Co2Rh3Al3 (P4/mmm) | PBEsol | electronic DOS in a window of about ±0.2 eV centered on the Fermi energy: 0.856 states/eV per atom | spin polarisation near the Fermi level: -63.34 % | maximum site-projected spin moment: 1.399 Bohr magnetons
Pd₈TeSe (C2, monoclinic), ε_biax = +2% in the (001) plane, all other strains zero | r²SCAN | average distance from each atom to its closest neighbor: 2.586 Å | min. Se–1NN distance: 2.429 Å | maximum distance from Se to its first-shell neighbors: 2.667 Å